LAK on r2SCAN geometries run on SnO2 (P42/mnm) with Mo on 2.08% of the Sn sites (5.7×10²⁰ cm⁻³), periodic array of neutral dopants, at the undoped r2SCAN lattice, no spin-orbit coupling (remark: not checked against measurements) finished: mean energy of the second-lowest minority-spin Mo d level in the conduction band (above the valence band edge) = 4.65 eV, bottom of the second-lowest minority-spin Mo d level in the conduction band (above the valence band edge) = 4.53 eV, top of the second-lowest minority-spin Mo d level in the conduction band (above the valence band edge) = 4.74 eV, filling of the second-lowest minority-spin Mo d level in the conduction band = 0.0 %, share on Mo of the second-lowest minority-spin Mo d level in the conduction band = 54 %
HSE06 on r2SCAN geometries run on Mo-substituted ZnO (P63mc, Zn-site dopant fraction 2.78%, dopant concentration 1.2×10²¹ cm⁻³), periodic impurity array (q = 0), undoped r2SCAN latt. params., site sym. 3m, w/o SOC (remark: not checked against measurements) finished: mean energy of the second-lowest minority-spin Mo d level in the conduction band (above the valence band edge) = 5.38 eV, bottom of the second-lowest minority-spin Mo d level in the conduction band (above the valence band edge) = 5.31 eV, top of the second-lowest minority-spin Mo d level in the conduction band (above the valence band edge) = 5.51 eV, filling of the second-lowest minority-spin Mo d level in the conduction band = 0.0 %, share on Mo of the second-lowest minority-spin Mo d level in the conduction band = 56 %